a search for surface states (r²SCAN+rVV10) gives ordered MgTe0.75S0.25 (Pmm2) (remark: may differ on a face or cut of like energy) a calculated in-gap extent of unoccupied surface states below the bulk CBM of 0.00 eV, a calculated energy by which filled surface states extend into the bandgap of 0.00 eV and a calculated total in-gap energy width of surface states of 0.00 eV.

r2SCAN predicts that Mn3W3B4 (Amm2) has a largest site-resolved magnetic moment of 2.48 μ_B, a magnetization of 0.00 T, a magnitude of the spin polarisation of the Fermi-level density of states of 0.00 % and an energy by which FM order is favored over the best competing order of -13 meV per magnetic atom.

RPBE gives the (110) Fe13Si3 surface (Pm-3m) an Ead of H using RPBE of -0.723 eV, a CO adsorption energy (RPBE) of -1.85 eV and a RPBE adsorption energy of H relative to that of CO of 1.13 eV.

a learned potential, at 300 K with vibrations, on a structure that the potential relaxed and DFT didn't predicts that β-distrontium silicate has a finite-temperature volume V at 300 K (MLIP, vibrations included) of 13.96 A^3/atom.

HSE06 (on a learned potential's structures, which DFT didn't relax again where its forces were small, with any size correction from that potential's own relaxations, and in HSE06's lattice) gives Sr2GeO4 (Pna21) an Em (H_i, 3D, HSE06) of 0.973 eV.

r2SCAN predicts that ordered Hf0.25Zr0.75O2 (P1) has a ρ_calc of 7.09 g/cm^3, a decomposition energy ΔEd (compound minus competing phases) of 18 meV atom⁻¹ and a cohesive energy of the solid of 7.59 eV per atom.

the RPA on formation and cohesion (on r²SCAN's orbitals) gives Co3Fe2 (I4/mmm) (remark: from ferromagnetic hcp Co) a formation energy E_f at the RPA level of -0.09 eV per atom.

r²SCAN+rVV10, against HSE06's band edges gives Mn incorporated on the Sn sublattice (Mn_Sn) in ordered Mg0.5Zn0.5SnAs2 (I-4) an EA − EV of 0.39 eV and a deepest defect transition level, from the nearer of the VBM and CBM of 0.39 eV.

r2SCAN gives the (021) InSc7Y8O24 surface (P-1) an ionization energy of 6.41 eV.

r2SCAN predicts that KPaO3 (Pm-3m) has a cell volume per atom of 16.5 A^3/atom.

r²SCAN, against HSE06's band edges predicts that Be incorporated on the B sublattice (Be_B) in calcite-type indium(III) borate (R-3c) has a deepest defect transition level, from the nearer of the VBM and CBM of 1.53 eV and a dopant acceptor ionization energy EA − EV of 1.53 eV.

r2SCAN predicts that SnSc3C (Pm-3m) has a formation energy from the elements of -0.90 eV per atom.